Within r2SCAN, the lithium rhodium hydride Li3RhH4 [Pmmm, No. 47] is found to have a volume of 7.9 Å³/atom.
Within r2SCAN+D4, Li6NHBr2 [Fm-3m, No. 225] is found to have a volume of 14.5 Å³/atom.
the barium strontium niobium oxide BaSrNb2O6 [P4/mmm, No. 123] was studied in r2SCAN, where its volume equals 13.5 Å³/atom.
GeIBr [Pnma, No. 62] was studied in r2SCAN+rVV10, where its volume equals 32.4 Å³/atom.